Simulation summary

1. 4H-carborundum, nearest-neighbor O_C–H_i pair, 4H polytype, charge +1, C1 symmetry, local vibrational mode: the 2nd highest of 4, a bend or wag of H across its bonds to Si and Si: DFT-r2SCAN (remark: the structure may be metastable in r2SCAN) harmonic ¹⁶O → ¹⁸O isotope shift for the defect O atom -3.9 1/cm
2. monoclinic hafnium dioxide in P21/c, #14, nearest-neighbor C_O–C_O pair, charge -2, at a 4-fold site of O and a 3-fold site of O, C1 symmetry, local vibrational mode: the highest of 2, mainly a stretch of C-C: DFT-r2SCAN (remark: its lab check passed, but had no case like this) harmonic vibrational frequency shift on substituting ¹³C for both ¹²C atoms of the defect -37.3 1/cm
3. alpha-aluminium oxide in R-3c, #167, nearest-neighbor V_O–H_i pair, charge -1, C1 symmetry, local vibrational mode: the 2nd highest of 3, a bend or wag of H across its bonds to Al and Al: DFT-r2SCAN H→D isotope shift of the defect's harmonic vibrational frequency -322.8 1/cm, H/D wavenumber ratio in the harmonic approximation on deuteration of the defect 1.344
4. alpha-quartz silicon dioxide, nearest-neighbor B_Si–N_O pair, charge +1, C1 symmetry, local vibrational mode: the 2nd highest of 3: DFT-r2SCAN (remark: its lab check passed, but had no case like this; may lie within the host's longitudinal optical band) change in harmonic wavenumber when the defect's boron-11 atom is replaced by boron-10 19.9 1/cm, ν_harm(¹⁵N) − ν_harm(¹⁴N) for isotopic substitution of the defect N -2.2 1/cm